Calculated properties

Q: What does r²SCAN+rVV10 give for perovskite-type rubidium niobate (space group Amm2, No. 38)?
A: The net magnetic moment μ is 0.00 μB per atom.